compound; system; method; remark; gallium-71 quadrupolar coupling C_Q [MHz]; η_Q
amorphous InGaZnO₄ quenched at 270 K/ps; "Ga atom (neighbours O at 1.85, 1.85, 1.90 and 1.90 Å; nearest metal Zn at 2.87 Å; 2.46 Å from the defect) at interstitial H (charge +1; as a hydroxyl; nearest metals Zn at 2.3 Å, Zn at 2.4 Å, Ga at 2.5 Å, Ga at 2.8 Å and In at 3.2 Å)"; HSE06 on r2SCAN geometries; "such values missed their lab check; a learned potential made the glass; the sign means little, as η is near 1"; 7.1; 0.98